Calculations on YZr5Zn6 (space group Immm) with DFT (r2SCAN) yield a unit cell dimension a of 4.749 angstrom, a b of 6.718 angstrom, a cell parameter along the c axis of 14.25 angstrom, a density of 6.848 g/cm3, a mean nearest-neighbour distance of 2.871 angstrom and a shortest interatomic distance d_min of 2.859 angstrom. Calculations on Cl replacing Se in Pb5SnS5Se (space group P3m1) (1/4 substitution) with DFT (r2SCAN) yield a unit cell dimension a of 4.228 angstrom, a cell parameter along the c axis of 20.84 angstrom, an average nearest-neighbor distance at the 6-coordinate dopant site of 3.126 angstrom and a relative variation of the volume per atom of 0.236 %. Calculations on Al replacing In in HfPd2In (space group P4/mmm) (1 in every 8, with +1.6% equibiaxial strain parallel to (001) in the ordered crystal's frame) with DFT-PBEsol yield a unit cell dimension a of 3.401 angstrom, a cell parameter along the c axis of 6.135 angstrom, an average nearest-neighbor distance at the 14-coordinate dopant site of 2.992 angstrom and a relative variation of the volume per atom of -1.166 %. Calculations on CaMgNiGe2 (space group I-4m2) with DFT (r2SCAN) yield a unit cell dimension a of 4.111 angstrom and a cell parameter along the c axis of 10.94 angstrom. Calculations on Rh replacing Hg in zinc blende HgTe (1/16 substitution) with DFT (r2SCAN) yield a unit cell dimension a of 6.531 angstrom, an average nearest-neighbor distance at the 4-coordinate dopant site of 2.563 angstrom and a relative variation of the volume per atom of -1.997 %. Experimentally, SrTiO3 (Pm-3m) has a = 3.9 Å (cubic perovskite, ceramic, 298 K, powder XRD). With DFT (r2SCAN), we obtain for cubic SrTiO3 a unit cell dimension a of 3.913 angstrom. With DFT-PBEsol, we obtain for Ca3Ag2Ge4 (space group C2/m) a unit cell dimension a of 10.86 angstrom, a b of 4.359 angstrom, a cell parameter along the c axis of 8.506 angstrom, a density of 5.379 g/cm3, a mean nearest-neighbour distance of 2.720 angstrom and a ∠(a, c) of the conventional cell of 106.0 deg. With DFT (r2SCAN), we obtain for Na replacing Ba (site 2 of 2) in Ba2HfSe4 (space group P21/m) (doped with 25% sodium) a unit cell dimension a of 7.632 angstrom, a b of 6.771 angstrom, a cell parameter along the c axis of 9.272 angstrom, an average nearest-neighbor distance at the 6-coordinate dopant site of 3.419 angstrom and a relative variation of the volume per atom of -4.170 %. Calculations on Ni2SeTe2 (space group P-1) with DFT (r2SCAN) yield a unit cell dimension a of 6.298 angstrom, a b of 6.472 angstrom, a cell parameter along the c axis of 6.529 angstrom, a density of 7.275 g/cm3, a mean nearest-neighbour distance of 2.425 angstrom and a shortest interatomic distance d_min of 2.358 angstrom. Calculations on As replacing Bi in NiBi2 (space group Pa-3) (1/16 substitution) with DFT (r2SCAN) yield a unit cell dimension a of 6.493 angstrom, an average nearest-neighbor distance at the 3-coordinate dopant site of 2.464 angstrom and a relative variation of the volume per atom of -1.987 %. With DFT (r2SCAN), we obtain for C replacing N in La6In2N (space group Fm-3m) (1/4 substitution) a unit cell dimension a of 10.31 angstrom, an average nearest-neighbor distance at the 6-coordinate dopant site of 2.534 angstrom and a relative variation of the volume per atom of 0.314 %. Calculations on Ga replacing Zn in CuZnAs (space group F-43m) (1/8 substitution) with DFT (r2SCAN) yield a unit cell dimension a of 5.774 angstrom, an average nearest-neighbor distance at the 4-coordinate dopant site of 2.492 angstrom and a relative variation of the volume per atom of 0.711 %. With DFT (r2SCAN), we obtain for Cs2ZrCl4Br2 (space group C2/m) a unit cell dimension a of 12.99 angstrom, a b of 7.448 angstrom and a cell parameter along the c axis of 6.184 angstrom. With DFT (r2SCAN), we obtain for Ge replacing Bi (site 1 of 2) in BiAs2S4 (space group P1) (1/4 substitution) a unit cell dimension a of 6.854 angstrom, a b of 7.597 angstrom, a cell parameter along the c axis of 8.341 angstrom, an average nearest-neighbor distance at the 6-coordinate dopant site of 2.666 angstrom and a relative variation of the volume per atom of 0.129 %. Calculations on NbW4S10 (space group Cm) with r2SCAN+D3(BJ) yield a unit cell dimension a of 12.29 angstrom, a b of 3.209 angstrom, a cell parameter along the c axis of 14.33 angstrom, a density of 7.035 g/cm3, a mean nearest-neighbour distance of 2.405 angstrom and a ∠(a, c) of the conventional cell of 106.4 deg. Calculations on SnGe3 (space group Pmm2) with DFT (r2SCAN) yield a unit cell dimension a of 4.154 angstrom, a b of 6.853 angstrom, a cell parameter along the c axis of 7.236 angstrom, a density of 5.427 g/cm3, a mean nearest-neighbour distance of 2.508 angstrom and a shortest distance between non-H atoms of 2.457 angstrom.